Computed values

compound, symmetry, theory, calculated VBM–CBM gap [eV]
Ca₂AgN, "Cmcm, #63", r²SCAN, 0.00